First-principles data

Within r2SCAN, Ag3 Au4 Ca2 (Fmmm) is found to have a mean Bader basin volume (Ca) of 13.6 Å³, a mean Bader basin volume (Ag) of 19.8 Å³ and a mean Bader basin volume (Au) of 24.0 Å³.
C7H6ClNO (P2_1/c) was studied in r²SCAN+rVV10, where its mean Bader basin volume (C) equals 10.2 Å³, its mean Bader basin volume (H) equals 5.6 Å³, its mean Bader basin volume (O) equals 16.1 Å³, its mean Bader basin volume (N) equals 12.1 Å³ and its mean Bader basin volume (Cl) equals 29.2 Å³.
P1 Se2 Sr4 (Cmcm) was studied in r²SCAN+rVV10, where its mean Bader basin volume (Sr) equals 22.2 Å³, its mean Bader basin volume (P) equals 48.6 Å³ and its mean Bader basin volume (Se) equals 41.3 Å³.
Within r2SCAN, ScIrPt2 (P4/mmm) is found to have a mean Bader basin volume (Sc) of 8.9 Å³, a mean Bader basin volume (Ir) of 17.7 Å³ and a mean Bader basin volume (Pt) of 17.6 Å³.
Ag1 Mn1 Np1 S4 (Imma) was studied in r2SCAN, where its mean Bader basin volume (Ag) equals 21.8 Å³, its mean Bader basin volume (Mn) equals 10.5 Å³, its mean Bader basin volume (Np) equals 19.0 Å³ and its mean Bader basin volume (S) equals 25.6 Å³.
Within r²SCAN+rVV10, C9H12OS5 (P-1) is found to have a mean Bader basin volume (C) of 8.8 Å³, a mean Bader basin volume (H) of 6.1 Å³, a mean Bader basin volume (O) of 13.4 Å³ and a mean Bader basin volume (S) of 25.5 Å³.
Within r²SCAN+U, Mo2 O8 Pa1 Zn1 (I-4) is found to have a mean Bader basin volume (Zn) of 8.8 Å³, a mean Bader basin volume (Pa) of 14.6 Å³, a mean Bader basin volume (Mo) of 10.5 Å³ and a mean Bader basin volume (O) of 11.4 Å³.
Within r2SCAN, Ho3Os (Pnma) is found to have a mean Bader basin volume (Ho) of 22.2 Å³ and a mean Bader basin volume (Os) of 36.5 Å³.